FeVO4 [I-4m2], neutral Fe-on-V antisite, 24-atom cell by HSE06 => calculated E_LUMO − E_HOMO 2.090 eV, total spin magnetic moment of the cell 3 Bohr magnetons, largest on-site spin moment 3.847 Bohr magnetons
HgZn2Se2Te [P3m1], Fe_Zn defect (next to 4 Se), sublattice concentration 1/8 by r2SCAN0 => calculated E_LUMO − E_HOMO 1.753 eV, total spin magnetic moment of the cell 4 Bohr magnetons, largest on-site spin moment 3.630 Bohr magnetons
monoclinic zirconium oxide [P2_1/c], Mo_Zr defect, sublattice concentration 1/8 by DD-RSH-CAM => calculated E_LUMO − E_HOMO 4.471 eV, total spin magnetic moment of the cell 2 Bohr magnetons, largest on-site spin moment 1.324 Bohr magnetons
Ba2MgO3 [C2/c], As_O defect (site 1 of 4), sublattice concentration 1/12 by RS-DDH => calculated E_LUMO − E_HOMO 0.000 eV
clinohedrite (CaH2ZnSiO5), N_O defect (site 5 of 5), sublattice concentration 1/20 by GW (G₀W₀@HSE06) => calculated E_LUMO − E_HOMO 3.984 eV
In5AlSb6 [P3m1], S_Sb defect (site 4 of 6), sublattice concentration 1/18 by LDA => calculated E_LUMO − E_HOMO 0.000 eV
Si13C [Imm2], Si_i⁰ defect, 28-atom supercell by r²SCAN => calculated E_LUMO − E_HOMO 0.000 eV
Y7RuO12 [P1], middle dopant–dopant configuration by PBEsol => calculated E_LUMO − E_HOMO 0.082 eV